Computed values

formula, space group, functional, result
Zn₂SiS₄, "I-4, tetragonal", r2SCANh, cell volume per atom 20 Å³/atom
Hf₄Ni₃Rh, "Pmm2, orthorhombic", r2SCAN, square root of the Fermi-surface average of v_F² 3.38 10⁵ m/s; ωp (E ∥ a) 3.49 eV; unscreened plasma frequency along b 3.56 eV; plasma frequency for light polarized along c 3.34 eV